We ran rev-vdW-DF2//r2SCAN+rVV10 on the reaction Hf(NO3)4 → HfN4O12* (with its ring open) at a full inhibitor layer of butanethiol (bound by BuSH → C4H9* + S* + ½ H2; 2.7 per nm²) on bare W(110) surface (1.48 nm² cell) (remark: not checked against measurements; a product has no bond to the surface, and might desorb; other bonds change too) and found that its reaction energy to the adsorbed products, relative to the separated reactants is -5.28 eV.
When SiMe4 adsorbed on amorphous SiO2 with 4.1 Si-CH3 per nm² (coverage 0.69 per nm², intact) is calculated with r2SCAN+rVV10 in VASP (remark: not checked against measurements; one small patch, and a learned potential made the glass), the energy of adsorption, negative when adsorption is favorable is -0.37 eV.
When Si(100)-(2×1) passivated with one H per dimer atom, in which 6.8 H/nm² have been swapped for Br (1.18 nm² cell) is calculated with r2SCAN+rVV10, the mean QTAIM (Bader) atomic charge in the starting surface, surface Si subsequently bonded to 1 added Br is 0.68 e, the mean Bader charge of surface Si bonded to 1 added Br, after modification is 0.64 e, the pre-modification average Si–Si back-bond distance (bonds that remain unbroken) at surface Si sites that bind 1 added Br is 2.373 Å and the average length of the unbroken Si–Si back bonds after surface modification, for surface Si atoms with 1 added Br attached is 2.374 Å.
When an O atom (bonded to 1 In, 1 Ga and 1 Zn; to 1 In, 1 Ga and 2 Zn without the defect; 3.59 Å from the defect) at interstitial H (charge -1; as a hydroxyl; nearest metals Ga at 2.4 Å, Zn at 2.6 Å, Ga at 2.6 Å, In at 2.7 Å and In at 2.9 Å) in amorphous InGaZnO<sub>4</sub> generated with a cooling rate of 3 K/ps is calculated with r2SCAN (remark: such values missed their lab check; a learned potential made the glass; metals trap two of the electrons, and in HSE06 such forms are almost never as stable as charge +1; includes a lasting rearrangement of the glass), the C_Q(¹⁷O) is 4.09 MHz and the η (EFG) is 0.81.
We ran DD-r2SCAN on antisite silicon on the nitrogen sublattice (Si<sub>N</sub>) in β-Si<sub>3</sub>N<sub>4</sub> (on the N site with 3 Si neighbours at a mean 1.73 Å, net spin 0 μB at charge +1 and 1 μB at charge 0) (remark: one charge is never the lowest (negative U)) and found that its mass-weighted atomic displacement between the relaxed +1 and 0 charge states is 3.52 amu^½ Å and its max. atomic displacement, +1/0 is 0.57 Å.
When the aqueous conversion of [Cu(C6H12NO4)(H2O)] (roughly tetrahedral, singlet, ligand bound by 1 alcohol OH, 1 amine N and 1 carboxyl O, protonated at alcohol O and coordinated alcohol O) to [Cu(C6H12NO4)] (seesaw, singlet, ligand bound by 2 alcohol OH, 1 amine N and 1 carboxyl O, protonated at coordinated alcohol O ×2) (balanced by liquid water; ligand, in any protonation state: bicinate) is calculated with ωB97M-V/SMD//B3LYP-D4 with no outer waters (remark: not checked against measurements), the standard free energy change ΔG° at 25 °C is 14.7 kJ mol⁻¹.
We ran r2SCAN+rVV10 on bis(ethylcyclopentadienyl)ruthenium adsorbed on a full inhibitor layer of bis(dimethylamino)dimethylsilane (bound by SiMe2(NMe2)2 + H* → SiC4H12N* + C2H7N; 1.7 per nm²) on amorphous HfO<sub>2</sub> with 6.7 OH/nm² (1.19 nm² cell) (remark: not checked against measurements; one patch of a glass that a learned potential made) and found that its adsorption energy of the intact molecule, negative when bound is -0.80 eV.
We ran optB88-vdW//rev-vdW-DF2 on CCCC adsorbed on the Mo(321) surface (remark: the same calculation in rev-vdW-DF2 missed its lab check) and found that its formation energy with CH<sub>4</sub>(g) and H<sub>2</sub>(g) as reference states is 4.60 eV.
When Al(OEt)3 adsorbed on hydroxylated α-Al2O3(0001), with 15.3 bridging OH per nm² (coverage 0.73 per nm², intact) is calculated with rev-vdW-DF2//r2SCAN+rVV10 (remark: not checked against measurements; counts from the monomer, though the vapour can be largely dimers), the energy of adsorption, negative when adsorption is favorable is -2.62 eV.
When one H2O molecule in silicon-rich a-SiN:H ([H] = 13 at.%, cell composition Si<sub>52</sub>N<sub>56</sub>H<sub>16</sub>) (at one cell's lowest site, centred 1.98 Å from the nearest atom of the undisturbed glass, closest contact H to H 1.79 Å) is calculated with PBE0-D3(BJ) on r2SCAN+rVV10 geometries (remark: not checked against measurements; the glass is a bond-switching model; for the intact gas, which may also react with the glass), the solution energy E<sub>sol</sub> (gas-phase reference, negative = bound) is -0.34 eV.
We ran LAK on r2SCAN geometries on an O atom (bonded to 2 In and 1 Zn at 2.06 to 2.14 Å) in amorphous In-Ga-Zn-O (In:Ga:Zn = 4:2:3) (defect-free, quenched sample 2) (remark: such values missed their lab check; a learned potential made the glass) and found that its C_Q(¹⁷O) is 4.35 MHz.
We ran HSE06-D3//r2SCAN+rVV10 on NF3 adsorbed on bare Ge(100), with buckled dimers (p(2×2)) (coverage 0.78 per nm², intact) (remark: the same calculation in r2SCAN+rVV10 missed its lab check; at best metastable, as a reacted form is lower in r2SCAN+rVV10) and found that its energy of adsorption, negative when adsorption is favorable is -0.19 eV.
When the reaction CoCp(CO)2 → C7H4CoO2* + H* (by C-H scission; CoCp(CO)2 = dicarbonyl(cyclopentadienyl)cobalt) at a full inhibitor layer of (dimethylamino)trimethylsilane (bound by SiMe3(NMe2) → SiC5H14N* + ½ H2; 1.9 per nm²) on bare Ru(0001) surface (1.57 nm² cell) is calculated with rev-vdW-DF2//r2SCAN+rVV10 (remark: not checked against measurements; the inhibitors move aside, over an unknown barrier), the reaction energy to the adsorbed products, relative to the separated reactants is -1.54 eV.
When the gas-phase dissociative electron attachment e⁻ + Mo(dmae) → Mo + dmae⁻ (dmae: 2-dimethylaminoethoxo) is calculated with CCSD(T)//ωB97X-D3(BJ) (remark: not checked against measurements), the thermodynamic threshold energy at 0 K is 1.61 eV.
We ran PBEsol + Boltzmann transport on Al-terminated CsCl-type NiAl(100) with 6.9 N atoms per nm², deposited at random and annealed (mean of 2 samples, 131 Å² surface cell) (remark: the same calculation in r2SCAN missed its lab check on pure metals) and found that its 1 - p (0 for a specular surface) is 0.797 and its Δρ·d per surface, thick-film limit is 9.14 μΩ cm nm.
We ran PBE0-D3(BJ) on gaseous GeMe3(OH) and found that its smallest Ge-C interatomic distance, central atom to ligand is 1.935 Å, its maximum centre–ligand Ge–C bond distance is 1.946 Å, its Ge-L bond length (L bound through O) is 1.794 Å, its intrinsic atomic orbital charge on the central Ge is 1.23 e and its Bader charge of the central Ge atom is 1.83 e.
When the gas-phase reaction AlMe3(NH2Me) → AlMe3 + MeNH2 is calculated with ωB97M(2)//PBE0-D3(BJ) (remark: this method missed its lab check), the bond dissociation enthalpy, ΔH_298 is 110.1 kJ mol⁻¹.